First-principles data

crystal  system  theory  remark  ¹⁷O C_Q [MHz]
amorphous In-Ga-Zn oxide (In:Ga:Zn = 1:1:4)  O atom (bonded to 2 In and 1 Zn; 3.61 Å from the defect) at interstitial H (charge +1; as a hydroxyl; nearest metals Zn at 2.4 Å, Zn at 2.4 Å, Zn at 2.5 Å, Zn at 2.7 Å and Zn at 2.8 Å)  HSE06 on r²SCAN geometries  such values missed their lab check; a learned potential made the glass  4.85